Computed values

the step in which adsorbed CH₂CH(CH₂)O and adsorbed O react to give adsorbed CH₂CH(CH)O and adsorbed OH on Mo(321) was studied in harmonic transition-state theory on RPBE//rev-vdW-DF2, where its log10 of the forward rate constant in s⁻¹ (200 °C, per site at unit coverages) equals -9.0, its log10 of the forward rate constant in s⁻¹ (300 °C, per site at unit coverages) equals -5.2, its log10 of the forward rate constant in s⁻¹ (400 °C, per site at unit coverages) equals -2.5 and its log10 of the backward rate constant in s⁻¹ (300 °C, per site at unit coverages) equals 1.6.
Within harmonic transition-state theory on optB88-vdW//rev-vdW-DF2, the reaction RuCp(CO)* → Ru(CO)* + (Cp)* on Ru(10-15) (remark: the same calculation in rev-vdW-DF2 missed its lab check on barriers) is found to have a log10 of the forward rate constant in s⁻¹ (200 °C) of 5.7, a log10 of the forward rate constant in s⁻¹ (300 °C) of 7.0, a log10 of the forward rate constant in s⁻¹ (400 °C) of 8.0 and a log10 of the backward rate constant in s⁻¹ (300 °C, per site at unit coverages) of 8.3.